Computed values

| crystal | symmetry | system | method | result |
|---|---|---|---|---|
| Bi2LaLi(103) | P4/nmm | - | r2SCAN | work function 3.93 eV |
| GaS2Sc4 | Cmcm | - | r2SCAN | shear modulus G 49 GPa; E 125 GPa |
| tetragonal O3PbTi | - | - | DD-r²SCANH with spin-orbit coupling | Eg^dir − Eg (DD-r2SCANH) 0.78 eV |
| NTi4Zr | C2/c | dilute Cu impurity | r2SCAN | enthalpy of dissolution per Cu atom 0.31 eV; E_sol(Cu) at the solubility limit 0.66 eV; volume change per Cu solute atom -9.8 Å³; enthalpy of solution at saturation relative to that from the pure element 0.35 eV |